Computed values

PBEsol+SOC gives L10 FeNi (P4/mmm) (uniaxially strained by +1.2% along [001]) a DOS near E<sub>F</sub> (about ±0.2 eV) of 0.646 states/eV per atom, a maximum site-projected spin moment of 2.547 μB and a largest magnitude of the atomic orbital moment μ<sub>L</sub> of 0.052 μB. In experiments on unstrained Fe0.5Ni0.5 (alloy, Fm-3m), the ordered moment is 2.54 μB (single crystal, for Fe, 300 K, disordered, neutron scattering).
r2SCAN meta-GGA gives Sc<sub>2</sub>W<sub>2</sub>BC<sub>2</sub> (P1) (+1.6% (001) biaxial strain, out-of-plane dimension fixed) (remark: doubtful) a strain energy of 9.409 meV/atom.